Computed values

At the PBEsol level, the (10-10) surface of In2BiTe3 in P-3m1 (15.3 Å film) shows a work function of 4.23 eV.